Calculated properties

[r2SCAN+rVV10] perovskite-type BaZrO3 co-doped on the Ba sublattice with 1 La and 1 Li per 8 formula units, configuration: lowest-energy found, stress: none, space group: Pm (remark: not checked against measurements): mean bond length of Zr = 2.100 Å, shortest bond of Zr = 2.062 Å, effective coordination number of Zr = 6, largest displacement of Zr from its ideal site = 0.06 Å, largest displacement of O from its ideal site = 0.39 Å
[r2SCAN+rVV10] 180° domain wall on (010) in polar orthorhombic (Pca21) ZrO2, with the tetragonal pattern reversed and the polar layers in register, which is locally Pbca: mean bond length of Zr (at the moving wall's transition state) = 2.196 Å